- chromium–lutetium neutral-atom pair in isolation, lowest electronic state found, positive if the Lu end is positive: scalar-relativistic r²SCAN dipole moment at a separation of 0.7 Å -1.92 D, dipole moment at a separation of 0.8 Å -1.35 D, dipole moment at a separation of 0.9 Å -0.84 D, dipole moment at a separation of 1 Å -0.66 D, dipole moment at a separation of 1.1 Å -0.47 D, dipole moment at a separation of 1.2 Å -0.52 D